BLYP predicts that GeSi2 (0 0 1) (C2/c) (9.7 Å film, hydrogen-capped) (remark: doubtful: it includes the strain energy of another functional's geometry) has a surface energy relative to the bulk and H2 molecules of 0.052 J/m².
DFT (PBEsol) gives the (110) surface of VNiSi (F-43m) (5.7 Å film) (remark: doubtful) a density of states within about 0.2 eV of the Fermi level of 0.569 states/eV per atom and a spin polarisation near the Fermi level of -10.40 %.
DFT (PBE) gives a phosphorus dopant on a carbon site (site 2 of 2) in Al2C3Zr5 (C2/m) (1 in 9) a density of states within about 0.4 eV of the Fermi level of 0.372 states/eV per atom.
DFT (PBEsol) gives Cd2AsP3 (C2) (remark: doubtful) a static permittivity of 16.6.
DFT (PBE) gives GeNiPdSi (Pmm2) a density of states within about 0.2 eV of the Fermi level of 0.305 states/eV per atom and a mean Fermi velocity of 6.323 10⁵ m/s.
HSE06@PBE predicts that Bi2CaMg2 (0001) (P-3m1) (7.6 Å film) has a theoretical smallest direct gap of 1.311 eV.
As measured, bulk ZnSe0.5Te0.5 (alloy, F-43m) has a band gap of 2.12 eV. GLLB-SC gives the (11-20) surface of Zn2SeTe (R3m) (4.2 Å film) a theoretical smallest direct gap of 3.945 eV.
B3LYP predicts that a neutral He interstitial in GaAlSb2 (P3m1) (36-atom cell) has a theoretical widest gap near the Fermi level of 1.363 eV and a theoretical gap between filled and empty levels of 1.363 eV.
In the lab, ZnTe (F-43m) shows a band gap of 2.26 eV (298 K). HSE06@PBE predicts that ZnTe (F-43m) has a theoretical band gap of 2.23 eV.
In the lab, O2Ti (phase not stated) shows an electron affinity of 4.1 eV. SCAN gives bronze-phase O2Ti (1 0 0) (11.7 Å film) an electron affinity of 4.69 eV.
LAK gives GeO8SiSn2 (P1) a theoretical band gap of 3.17 eV.
DFT (PBEsol) predicts that the (11-20) surface of InGaPSb (P3m1) (8.4 Å film) has a mean distance to the nearest neighbour of 2.454 Å, a distance between the film's outermost nuclei of 7.104 Å and a shortest distance between two atoms of 2.298 Å.
DFT (PBE) predicts that CN4Nb5 (I4/m) (remark: doubtful: it includes the strain energy of another functional's geometry) has an energy of formation of -0.98 eV/atom.
r2SCAN meta-GGA gives neutral antisite tellurium on the indium sublattice in Ba2InTe5Y (P21) (36-atom cell) a mean outward shift of the defect site's first shell of neighbours of 0.134 Å and a largest shift of a host atom of 0.216 Å.
DFT-LDA gives a sheet of GaInSe2 (R3m) (3 layers) (remark: doubtful) an ionization energy of 5.83 eV.
PBE+D3(BJ) gives SiSn (1 0 0) (Pmma) (8.5 Å film, hydrogen-capped) a density of states within about 0.2 eV of the Fermi level of 0.044 states/eV per atom.
DFT (PBE) predicts that a neutral Ga vacancy (site 4 of 4) in Ga4Al3As7 (Cm) (42-atom cell) (remark: doubtful) has a theoretical widest gap near the Fermi level of 0.218 eV.
DFT-LDA predicts that a neutral vacancy on the gallium sublattice (site 4 of 5) in As2Ga5InSb4 (P3m1) (36-atom cell, from the pure elements) (remark: doubtful) has a defect formation energy of 2.01 eV.
DFT (PBE) gives Li2NbO6Ta (11-20) (R-3) (5.2 Å film) an electron affinity of 3.59 eV.
HSE06 hybrid DFT predicts that Al2B12CN13 (P1) (far pair) has a theoretical widest gap near the Fermi level of 2.010 eV, a theoretical gap between filled and empty levels of 1.780 eV, a net spin moment of the cell of 2 μB and a largest spin moment on one atom of 0.261 μB.
In experiments on GaSb (F-43m), a = 6.096 Å (zincblende, 298 K). DFT (PBE) predicts that zinc-blende GaSb (F-43m) has a lattice constant a of 6.214 Å, a mean distance to the nearest neighbour of 2.691 Å and a mean distance from Sb to its 4 nearest neighbours of 2.691 Å.
r2SCAN meta-GGA gives the (0 0 1) surface of high-temperature clinoenstatite (MgO3Si) (C2/c) (7.4 Å film) a mean distance to the nearest neighbour of 1.688 Å, a distance between the film's outermost nuclei of 6.130 Å and a shortest distance between two atoms of 1.547 Å.
DFT (PBEsol) gives C2NbSi (P63mc) a lattice constant a of 3.201 Å, a lattice constant c of 10.96 Å, a density of 4.951 g/cm³, a mean distance to the nearest neighbour of 1.952 Å and a shortest distance between two atoms of 1.914 Å.
DFT (PBEsol) predicts that a phosphorus dopant on a sulfur site in a sheet of SSeTa (1 in 12) has a substitution energy of 1.42 eV.